[LAK] HfWO5 (C2/m), Cm order with 86% unlike pairs (remark: doubtful): hole mass (harmonic mean over directions) = 2.118 m_e
[r2SCAN meta-GGA] tetragonal Ta5WV4 (P4/mmm, no. 123): volume = 16.0 Å³ per atom
[GW (G0W0@PBEsol)] hexagonal WO3 (P6/mmm): calculated smallest direct gap = 2.152 eV [lab value: WO3 (P21/c): smallest direct gap = 3.5 eV (direct optical gap, photoelectrochemical)]
[MS2] tetragonal Ca5Bi2O2 (P4/mmm, no. 123): volume = 24.0 Å³ per atom
[BLYP] tetragonal AgCuCdSiS4 (I-4, no. 82): mean electron effective mass = 0.16 electron masses
[DFT-LDA] hexagonal U2Mn3Si (P63/mmc, no. 194): calculated band gap = 0.00 eV
[DFT (PBEsol)] hexagonal Fe2Pd7 (P-62m, no. 189), on the lattice of Fe2Ni7: density of states within about 0.2 eV of the Fermi level = 0.746 states/eV per atom, spin polarisation near the Fermi level = -14.78 %, largest spin moment on one atom = 2.707 μB
[DFT (PBEsol)] Ca2MnN3 (P-1): volume = 13.0 Å³ per atom